{"compound": "In2SnS5", "space_group": "P1, triclinic", "method": "r²SCAN", "hole conductivity effective mass (directional harmonic mean) [m_0]": 0.904}
{"compound": "Sr2CaO3", "space_group": "P-3m1, trigonal", "method": "WC", "hole conductivity effective mass (directional harmonic mean) [m_0]": 0.800}
{"compound": "ordered ZnS0.25Se0.5Te0.25", "space_group": "Cm, monoclinic", "method": "optB88-vdW", "hole conductivity effective mass (directional harmonic mean) [m_0]": 0.254}
{"compound": "BiSb3S4Te2", "space_group": "Cm, monoclinic", "method": "r2SCAN+D3(BJ)", "hole conductivity effective mass (directional harmonic mean) [m_0]": 0.649, "modulus of rigidity (Hill average) [GPa]": 18.02, "aggregate Young's modulus Y (VRH) [GPa]": 44.76, "maximum zone-centre phonon frequency ω_max of the modelled cell [cm⁻¹]": 263.0, "Voigt-Reuss-Hill Poisson ratio ν_VRH": 0.242}